When BCCoGd (space group #9) is calculated with r2SCAN meta-GGA (remark: doubtful), the formation energy is -0.38 eV per atom.
We ran HSE06 hybrid DFT on La6PSb5 (space group C2/m) (remark: doubtful: it includes the strain energy of another functional's geometry) and found that its formation energy is -1.55 eV per atom.